Calculated properties

Calculations on the second transition state in the aqueous oxidation of the Si-H bond of Si(GeH3)3-H (a cluster model of SiGe) by HO2⁻ (3 further explicit waters, etchant at 1 mol/L, multistep oxidation; at this point: H-O forms, Si-H breaks and O-O breaks) with ωB97M-V/SMD//B3LYP-D4 (remark: probably too high, as this functional overestimates saddles with a long O-O bond) yield a Wiberg bond index of the Si–H bond to the leaving group of 0.60, an intrinsic atomic orbital (IAO) charge on the Si center of 0.53 e and an IAO charge on the leaving H of -0.09 e.